Computed values

orthorhombic In₃AsSe₂Br₂ (space group Imm2) was studied in r2SCAN+rVV10, where its net moment equals 0.00 μB/atom. Within r2SCAN+rVV10, trigonal Ni₂PdO₆ (nickel palladium oxide) (space group P-31m) is found to have a net moment of 0.00 μB/atom. hexagonal ammonium fluoride was studied in r2SCAN+D3, where its net moment equals 0.00 μB/atom. MgAu2P4 (space group I41/a) was studied in r²SCAN, where its net moment equals 0.00 μB/atom.